Q: What does r2SCAN+rVV10 give for γ-GeSe (calculated at 300 K)?
A: The phonon frequency below which 50% of the heat is carried is 52 cm⁻¹ and the phonon frequency below which 90% of the heat is carried is 103 cm⁻¹.